Calculated properties

According to r²SCAN+rVV10 on rescaled r²SCAN geometries, interstitial He (He<sub>i</sub>) diffusion in cobalt monosilicide (P2<sub>1</sub>3, #198) (remark: not checked against measurements) has a migration barrier for 3D diffusion without ZPE correction of 0.28 eV and a migration energy E<sub>m</sub> for three-dimensional diffusion including r2SCAN ZPE of 0.26 eV.
According to r2SCAN meta-GGA, P migration by the interstitial mechanism in Ni3Si (Pm-3m) (on the way P takes a site of Ni and pushes that atom out) (remark: not checked against measurements; the small cell strains the interstitial, raising its energy; the small cell strains the saddle, raising its energy; one hop wasn't confirmed by a DFT saddle, so a barrier may be higher) has a migration barrier for 3D diffusion without ZPE correction of 0.55 eV and a ZPE-corrected migration barrier for 3D diffusion of 0.52 eV.
According to r2SCAN meta-GGA, Cl migration by the interstitial mechanism in WSi2 (I4/mmm) (remark: not checked against measurements) has a migration barrier for 3D diffusion without ZPE correction of 1.93 eV and a ZPE-corrected migration barrier for 3D diffusion of 1.90 eV.
At the RPBE on rescaled r²SCAN geometries level, interstitial I (I<sub>i</sub>) diffusion in titanium trialuminide (I4/mmm, #139) (at rest I takes a site of Al and pushes that atom out) (remark: not checked against measurements; the lowest interstitial has a host atom off its site, which may take a high barrier to reach; a lower, broken-up form of the interstitial isn't counted; the small cell strains the saddle, raising its energy; a lower path may have been missed; reaching this path from the most stable site may cost more) shows a migration barrier for 3D diffusion without ZPE correction of 2.11 eV and a migration energy E<sub>m</sub> for three-dimensional diffusion including r2SCAN ZPE of 2.10 eV.
According to r2SCAN meta-GGA, O migration by the interstitial mechanism in Ta2C (P-3m1) (remark: not checked against measurements) has a migration barrier for 3D diffusion without ZPE correction of 4.75 eV and a ZPE-corrected migration barrier for 3D diffusion of 4.69 eV.
According to r2SCAN meta-GGA, F migration by the interstitial mechanism in Nb (Im-3m) (remark: not checked against measurements) has a migration barrier for 3D diffusion without ZPE correction of 0.58 eV and a ZPE-corrected migration barrier for 3D diffusion of 0.57 eV.
At the r2SCAN meta-GGA level, interstitial B (B<sub>i</sub>) diffusion in molybdenum phosphide (P-6m2, #187) (remark: not checked against measurements) shows a migration barrier for 3D diffusion without ZPE correction of 1.62 eV and a ZPE-corrected migration barrier for 3D diffusion of 1.64 eV.
According to RPBE on rescaled r²SCAN geometries, B migration by the interstitial mechanism in ZrN (Fm-3m) (at rest B takes a site of N and pushes that atom out) (remark: not checked against measurements) has a migration barrier for 3D diffusion without ZPE correction of 2.45 eV and a migration energy E<sub>m</sub> for three-dimensional diffusion including r2SCAN ZPE of 2.42 eV.
At the RPBE on rescaled r²SCAN geometries level, interstitial P (P<sub>i</sub>) diffusion in hafnium nitride (Fm-3m, #225) (at rest P takes a site of N and pushes that atom out) (remark: not checked against measurements; the small cell strains the interstitial, raising its energy; the small cell strains the saddle, raising its energy) shows a migration barrier for 3D diffusion without ZPE correction of 2.89 eV and a migration energy E<sub>m</sub> for three-dimensional diffusion including r2SCAN ZPE of 2.86 eV.
According to RPBE, interstitial I (I<sub>i</sub>) diffusion in nickel (Fm-3m, #225) (ferromagnetic, at rest I takes a site of Ni and pushes that atom out) (remark: not checked against measurements; the lowest interstitial has a host atom off its site, which may take a high barrier to reach; in the undisturbed crystal it would dissolve less, bind to vacancies more strongly and perhaps move faster; the small cell strains the interstitial, raising its energy; the small cell strains the saddle, raising its energy) has a migration barrier for 3D diffusion without ZPE correction of 0.69 eV and a ZPE-corrected migration barrier for 3D diffusion of 0.69 eV.
At the RPBE on rescaled r²SCAN geometries level, interstitial N (N<sub>i</sub>) diffusion in iridium oxide (P4<sub>2</sub>/mnm, #136) (at rest N takes a site of O and pushes that atom out) (remark: not checked against measurements) shows a migration barrier for 3D diffusion without ZPE correction of 2.33 eV and a migration energy E<sub>m</sub> for three-dimensional diffusion including r2SCAN ZPE of 2.26 eV.
At the RPBE on rescaled r²SCAN geometries level, interstitial P (P<sub>i</sub>) diffusion in AlTi<sub>2</sub>C (P6<sub>3</sub>/mmc, #194) (remark: not checked against measurements) shows a migration barrier for 3D diffusion without ZPE correction of 5.02 eV and a migration energy E<sub>m</sub> for three-dimensional diffusion including r2SCAN ZPE of 5.02 eV.
According to r2SCAN meta-GGA, interstitial C (C<sub>i</sub>) diffusion in zirconium disilicide (Cmcm, #63) (remark: not checked against measurements; the barrier for three-dimensional diffusion is at rougher settings; one hop wasn't confirmed by a DFT saddle, so a barrier may be higher) has a migration barrier for 3D diffusion without ZPE correction of 1.61 eV and a ZPE-corrected migration barrier for 3D diffusion of 1.55 eV.
At the r²SCAN+rVV10 on rescaled r²SCAN geometries level, interstitial F (F<sub>i</sub>) diffusion in divanadium nitride (P-31m, #162) (remark: not checked against measurements; reaching this path from the most stable site may cost more) shows a migration barrier for 3D diffusion without ZPE correction of 2.13 eV and a migration energy E<sub>m</sub> for three-dimensional diffusion including r2SCAN ZPE of 2.16 eV.
According to PBEsol on rescaled r²SCAN geometries, interstitial Br (Br<sub>i</sub>) diffusion in AlIr (Pm-3m, #221) (remark: not checked against measurements; the real crystal is probably full of vacancies, unlike this ideal one; the small cell strains the interstitial, raising its energy; the small cell strains the saddle, raising its energy; the path seems to pass a lower site, so the real barrier is higher) has a migration barrier for 3D diffusion without ZPE correction of 1.04 eV and a migration energy E<sub>m</sub> for three-dimensional diffusion including r2SCAN ZPE of 1.03 eV.
According to r2SCAN meta-GGA, interstitial P (P<sub>i</sub>) diffusion in dinickel silicide (Pnma, #62) (at rest P takes a site of Si and pushes that atom out) (remark: not checked against measurements; the lowest interstitial has a host atom off its site, which may take a high barrier to reach; in the undisturbed crystal it would dissolve less, bind to vacancies more strongly and perhaps move faster; the small cell strains the saddle, raising its energy; reaching this path from the most stable site may cost more) has a migration barrier for 3D diffusion without ZPE correction of 1.02 eV and a ZPE-corrected migration barrier for 3D diffusion of 1.01 eV.
At the PBEsol on rescaled r²SCAN geometries level, I migration by the interstitial mechanism in RuSi (Pm-3m) (at rest I takes a site of Si and pushes that atom out) (remark: not checked against measurements; the small cell strains the interstitial, raising its energy; the small cell strains the saddle, raising its energy) shows a migration barrier for 3D diffusion without ZPE correction of 1.88 eV and a migration energy E<sub>m</sub> for three-dimensional diffusion including r2SCAN ZPE of 1.88 eV.